DFT results

8-formula-unit CaTiO₃ perovskite supercell with 7 Hf substituted for Ti, one quasi-random cell, stress-free
functional: DFT (LDA)
remark: not checked against measurements
ΔEf w.r.t. 0.125 CaTiO₃ + 0.875 CaHfO₃ (both perovskite): 36.3 meV per formula unit